First-principles data

When a two-dimensional structure of ordered CrSeCl0.5I0.5 (Pmm2) (1 layer) is calculated with HSEsol (remark: doubtful), the ionisation energy is 6.7 eV. When the (101) face of Sr2SbBr (I4_1/amd) (11.6 Å film) is calculated with HSE06, the ionisation energy is 3.3 eV.